Computed values

According to HISS, Ta on Hf's site in monoclinic HfO2 (P21/c) (net spin 1 μB at charge 0 and 2 μB at charge -1) (remark: the host also self-traps holes; such values missed their lab check) has a vertical emission energy for radiative capture of a hole by the defect in charge state -1 of 4.91 eV.

At the HISS level, interstitial W in 4H-SiC (P63mc) (net spin 0 μB at charge +4 and 1 μB at charge +3) (remark: an unsure charge correction; such values missed their lab check) shows a vertical transition energy for radiative electron capture, initial charge state +4 of 2.66 eV and an E$_{opt}$ (vertical), hole photoionization to the valence band from charge +4 of 1.02 eV.